(100)-oriented Ca1 In2 Pd4 surface [No. 136], 7.8 Å slab by PET-OMAD-S (machine-learned potential) => surface formation energy 1.16 J/m2
AuCu3-type UAl₃ by MS-PBEl (remark: not the ground state; doubtful) => average electron speed at the Fermi level 2.008 10⁵ m/s
ordered Mg₀.₄Zn₀.₂Cd₀.₄O [No. 8] by r2SCAN+D4 (remark: doubtful: it includes the strain energy of another functional's geometry) => formation energy -1.99 eV/atom
(10-10)-oriented Br6 Cs2 Mn1 Sr1 surface [No. 164], 20.0 Å slab by r²SCAN => computed band-gap energy 3.13 eV
Ca3 N8 Nb3 Ta1 [No. 166], neutral Ta on the Nb site, 30 atoms/cell by SCAN+rVV10 => D(E) averaged from about 0.4 eV below to about 0.4 eV above E_F 0.239 states/eV per atom
Ga3AlN2P2 [P1], neutral Ga-on-P antisite (site 2 of 4), 32-atom cell, from the pure elements by HSE06 (remark: doubtful: it includes the strain energy of another functional's geometry) => ΔE_f 3.26 eV
(010)-oriented As6 La1 Y5 surface [No. 12], 12.3 Å slab by HSE06 => computed band-gap energy 0.00 eV
Cu1 F12 V2 [No. 2], 2D sheet, thickness 1 layer by PET-OMat-S+D3(BJ) (machine-learned potential) => cleavage energy E_cl 0.21 J/m2
Al2 As6 B1 In3 [No. 8] by SOGGA11 => atomic volume 23.8 A^3/atom
(010)-oriented Hf2 Mo1 Pt1 Si2 surface [No. 26], 15.4 Å slab by PBEsol => computed band-gap energy 0.00 eV
Ga1 Ni6 Zn8 [No. 148] by PBEsol+DMFT => largest paramagnetic-state d-shell local moment at long times 0.044 μ_B, maximum equal-time d-shell moment 0.896 μ_B, quasiparticle mass enhancement 1/Z 1.185
Cu3 Ge4 La2 Pt1 [No. 115], neutral missing La atom, 30 atoms/cell by r2SCAN+D3(BJ) => D(E) averaged from about 0.4 eV below to about 0.4 eV above E_F 0.452 states/eV per atom
SrZnF4 [I41/a], (001) surface, 11.6 Å film by HSE06 => valence band maximum below the vacuum level 9.62 eV
(100)-oriented Pb1 S5 Sn4 surface [No. 79], 13.7 Å slab by HSE06 => valence band maximum below the vacuum level 4.53 eV
Sb1 Te5 [No. 10] by optB88-vdW => D(E) averaged from about 0.4 eV below to about 0.4 eV above E_F 0.456 states/eV per atom
ordered AlAs₀.₇₅Sb₀.₂₅ [No. 156], neutral Li interstitial, 64-atom cell, chemical potentials of the pure elements by AM05 (remark: doubtful: it includes the strain energy of another functional's geometry) => ΔE_f 0.34 eV